Ir2Rh [P4/mmm], neutral Ir vacancy (next to 12 Ir), 54-atom cell, Ir-rich / r²SCAN / E_f: 1.81 eV
AgPt3 [C2/m, No. 12], neutral O in an interstitial position, 36-atom cell, Ag-rich growth conditions / HSE (remark: doubtful: it includes the strain energy of another functional's geometry) / E_f: 1.63 eV
CoTi2 [I4/mcm, No. 140], neutral antisite Ti on the Co sublattice, 24-atom cell, Co-rich growth conditions / GGA-PBEsol / E_f: 2.39 eV
Rh6NbHf [P4/mmm, No. 123], neutral vacancy on the Hf sublattice, supercell size: 32 atoms, reference: pure elements / SOGGA (remark: doubtful: it includes the strain energy of another functional's geometry) / E_f: 6.32 eV
ZnWNb14 [P4/mmm, No. 123], neutral vacancy on the Nb sublattice (site 4 of 5), supercell size: 32 atoms, reference: pure elements / HSE (remark: doubtful: it includes the strain energy of another functional's geometry) / E_f: 3.62 eV
AgS2 [P2/c, No. 13], neutral vacancy on the Ag sublattice (site 1 of 2), 24-atom cell, Ag-rich growth conditions / r2SCAN+D4 / E_f: 1.60 eV
HfAg2Cs2Se4 [C222, No. 21], neutral vacancy on the Hf sublattice, supercell size: 36 atoms, reference: pure elements / r2SCAN+D3(BJ)-ATM (remark: doubtful: it includes the strain energy of another functional's geometry) / E_f: 7.18 eV
Ge2Bi3SbTe8 [P1, No. 1], neutral antisite Ge on the Te sublattice (site 8 of 8), supercell size: 28 atoms, reference: pure elements / HSE (remark: doubtful: it includes the strain energy of another functional's geometry) / E_f: 2.17 eV
NaICl2 [R-3m, No. 166], neutral vacancy on the Na sublattice, supercell size: 28 atoms, reference: pure elements / MACE-MPA-0 (machine-learned potential) / E_f: 3.36 eV
Al8MgSr3 [R3m, No. 160], neutral vacancy on the Mg sublattice, supercell size: 48 atoms, reference: pure elements / HSE (remark: doubtful: it includes the strain energy of another functional's geometry) / E_f: 0.63 eV
HfMgO3 [R-3, No. 148], neutral antisite Mg on the Hf sublattice, supercell size: 70 atoms, reference: pure elements / optB88-vdW (remark: doubtful: it includes the strain energy of another functional's geometry) / E_f: 7.44 eV
double perovskite BiNaCs2Cl6, neutral vacancy on the Cs sublattice, supercell size: 30 atoms, reference: pure elements / LDA (remark: doubtful: it includes the strain energy of another functional's geometry) / E_f: 5.59 eV
Al2Ti5C2N [R-3m, No. 166], neutral vacancy on the Al sublattice, supercell size: 40 atoms, reference: pure elements / HSE (remark: doubtful: it includes the strain energy of another functional's geometry) / E_f: 3.31 eV
ScNaAs2O7 [C2, No. 5], neutral vacancy on the O sublattice (site 1 of 4), supercell size: 33 atoms, reference: pure elements / r²SCAN / E_f: 3.00 eV
Ni2CoMgC [P4/mmm, No. 123], neutral vacancy on the Co sublattice, supercell size: 30 atoms, reference: pure elements / MACE-MPA-0 (machine-learned potential) / E_f: 0.95 eV
Ge11Si [P31m], neutral Li interstitial, 72-atom cell, Ge-rich / GGA-PBEsol / E_f: -0.09 eV
In4GaAl3N8 [Cm], neutral In vacancy (site 4 of 4), 32-atom cell, from the pure elements / SevenNet-l3i5+D3(BJ) (machine-learned potential) / E_f: 6.05 eV
Ni6FeGe [P4/mmm, No. 123], neutral vacancy on the Ge sublattice, supercell size: 32 atoms, reference: pure elements / BEEF-vdW (remark: doubtful: it includes the strain energy of another functional's geometry) / E_f: 2.06 eV
Ga6Ti [P63/mmc, No. 194], neutral antisite Ti on the Ga sublattice (site 1 of 2), 28-atom cell, Ga-rich growth conditions / WC (remark: doubtful: it includes the strain energy of another functional's geometry) / E_f: 1.74 eV
Ga3BN2As2 [Cm, No. 8], neutral vacancy on the Ga sublattice (site 3 of 3), supercell size: 32 atoms, reference: pure elements / HSE (remark: doubtful: it includes the strain energy of another functional's geometry) / E_f: 1.27 eV
LaAsS [Pnma, No. 62], neutral vacancy on the La sublattice, supercell size: 48 atoms, reference: pure elements / MS1 (remark: doubtful: it includes the strain energy of another functional's geometry) / E_f: 7.89 eV
ZrNbTe4 [C2/m], neutral Te-on-Nb antisite, 36-atom cell, from the pure elements / rVV10 / E_f: 1.86 eV
Sn4Cu6Ag5Ni [Pm, No. 6], neutral vacancy on the Ag sublattice (site 4 of 5), supercell size: 32 atoms, reference: pure elements / LDA (remark: doubtful: it includes the strain energy of another functional's geometry) / E_f: 0.52 eV
Zr5HfN6 [P-6m2, No. 187], neutral vacancy on the Hf sublattice, supercell size: 48 atoms, reference: pure elements / r²SCAN (remark: doubtful) / E_f: 4.09 eV